DFT results

crystal & symmetry & system & functional & result \\
\hline
LaZrSbO6 & P312 & - & MACE-MPA-0 (machine-learned potential) & shear modulus (Hill average) 51.31 GPa; Young's modulus (Hill average) 134.7 GPa; elastic constant C11 227.2 GPa; elastic constant C12 107.5 GPa; elastic constant C13 79.28 GPa; elastic constant C33 139.8 GPa \\
Ge2 Ni1 Pd2 Ru1 & No. 137 & (001) surface, 19.1 Å film & DFT (PBEsol) & density of states within about 0.2 eV of the Fermi level 0.936 states/eV per atom \\
Mo1 Pd2 & No. 63 & (100) surface, 16.4 Å film & DFT (PBEsol) & surface energy 2.55 J/m2 \\
ordered Ba$_{0.5}$Sr$_{0.5}$Te & No. 160 & - & hybrid DFT (HSE06) & calculated smallest direct gap 2.968 eV; hole mass (harmonic mean over directions) 0.378 m_e \\